First-principles data

Ag2CaAs2 (space group I4/mmm); DFT (r2SCAN); free-carrier plasma frequency: 3.82 eV; √⟨v_F²⟩: 5.50 ×10⁵ m/s; ρ_0λ product: 19.8 ×10⁻¹⁶ Ω m²; plasma frequency along the direction where it is lowest: 3.48 eV; maximum plasma energy ħω_p: 4.42 eV; ρλ product along the best axis: 14.4 ×10⁻¹⁶ Ω m²
Sc2Pt3Al5 (space group Cmc21); DFT (r2SCAN); free-carrier plasma frequency: 3.52 eV; √⟨v_F²⟩: 4.44 ×10⁵ m/s; ρ_0λ product: 18.4 ×10⁻¹⁶ Ω m²; plasma frequency along the direction where it is lowest: 1.75 eV; maximum plasma energy ħω_p: 5.09 eV; ρλ product along the best axis: 8.95 ×10⁻¹⁶ Ω m²
Ni4DyB (space group P6/mmm); DFT (r2SCAN); free-carrier plasma frequency: 3.62 eV; √⟨v_F²⟩: 4.13 ×10⁵ m/s; ρ_0λ product: 16.2 ×10⁻¹⁶ Ω m²; plasma frequency along the direction where it is lowest: 2.77 eV; maximum plasma energy ħω_p: 4.89 eV; ρλ product along the best axis: 9.26 ×10⁻¹⁶ Ω m²
Sc2InN (space group Cmcm); DFT (r2SCAN); free-carrier plasma frequency: 3.53 eV; √⟨v_F²⟩: 4.93 ×10⁵ m/s; ρ_0λ product: 20.8 ×10⁻¹⁶ Ω m²; plasma frequency along the direction where it is lowest: 2.48 eV; maximum plasma energy ħω_p: 4.94 eV; ρλ product along the best axis: 11.8 ×10⁻¹⁶ Ω m²
AlGaCaSr (space group Amm2); DFT (r2SCAN); free-carrier plasma frequency: 3.25 eV; √⟨v_F²⟩: 4.48 ×10⁵ m/s; ρ_0λ product: 22.0 ×10⁻¹⁶ Ω m²; plasma frequency along the direction where it is lowest: 2.62 eV; maximum plasma energy ħω_p: 3.64 eV; ρλ product along the best axis: 17.2 ×10⁻¹⁶ Ω m²
BiGaBa2As (space group P2_1/m); r²SCAN+rVV10; free-carrier plasma frequency: 2.62 eV; √⟨v_F²⟩: 4.68 ×10⁵ m/s; ρ_0λ product: 36.2 ×10⁻¹⁶ Ω m²; plasma frequency along the direction where it is lowest: 0.77 eV; maximum plasma energy ħω_p: 4.27 eV; ρλ product along the best axis: 14.1 ×10⁻¹⁶ Ω m²
La6RhPd3 (space group P21/c); DFT (r2SCAN); free-carrier plasma frequency: 1.64 eV; √⟨v_F²⟩: 1.87 ×10⁵ m/s; ρ_0λ product: 37.4 ×10⁻¹⁶ Ω m²; plasma frequency along the direction where it is lowest: 1.50 eV; maximum plasma energy ħω_p: 1.81 eV; ρλ product along the best axis: 34.2 ×10⁻¹⁶ Ω m²
GaNbSc (space group P4/nmm); DFT (r2SCAN); free-carrier plasma frequency: 3.87 eV; √⟨v_F²⟩: 5.73 ×10⁵ m/s; ρ_0λ product: 20.0 ×10⁻¹⁶ Ω m²; plasma frequency along the direction where it is lowest: 1.22 eV; maximum plasma energy ħω_p: 4.67 eV; ρλ product along the best axis: 14.0 ×10⁻¹⁶ Ω m²